DFT results

- Ba4CuAu3As4 [Imm2, No. 44]: DFT (PBEsol) ΔE_mix vs. P63/mmc BaCuAs and P63/mmc BaAuAs 5.651 meV/atom